Calculated properties

| Compound | System | Functional | Remark | C 1s photoemission peak shift on the binding-energy scale, taking C coordinated to 3 H and one N in vapor-phase SiMe2(NMe2)2 as zero [eV] |
|---|---|---|---|---|
| surface-hydroxylated (0001) α-Al2O3 (areal density of bridging OH = 15.3 nm⁻²) | C atom (in a molecule with no bond to the surface; bonded to 3 H and N; one of 4 alike) of intact adsorbed SiMe2(NMe2)2, at a coverage of 0.73/nm² | PBEsol ΔSCF on r2SCAN+rVV10 geometries | not checked against measurements | -0.82 |